derived from a search for surface states (r2SCAN) gives MgAl$_{2}$GeN$_{4}$ (I$\bar{4}$2m) (remark: may differ on a face or cut of like energy) a surface-to-bulk band gap ratio (semilocal DFT) of 66 %.
rev-vdW-DF2 gives InGeTe (R-3m) an E$_{f}$ of -0.16 eV/atom.
r2SCAN gives Ba$_{8}$Sr$_{2}$PdAu$_{3}$O$_{16}$ (P$\bar{4}$m2) (remark: the magnetic order is undecided) a net magnetic moment μ of 0.03 μB per atom.
r2SCAN predicts that O1-LiTiS$_{2}$ has a G of 47 GPa and a Young's modulus of 112 GPa.
DD-RSH-CAM with spin-orbit coupling gives GeI$_{4}$ (P2$_{1}$/c) a calculated E$_{g}$^dir − E$_{g}$ (DD-RSH-CAM) of 0.11 eV.
DD-r2SCANH with spin-orbit coupling gives SrSiF$_{6}$ (R$\bar{3}$) a calculated band-gap energy of 14.13 eV.
r2SCAN+rVV10 gives Na2UTe2O10 (C2/m) a net magnetic moment μ of 0.00 μB per atom.
r2SCAN predicts that Sr$_{2}$Ti$_{3}$Ta$_{4}$O$_{18}$ (P2$_{1}$/c) has an E$_{f}$ of -3.26 eV/atom.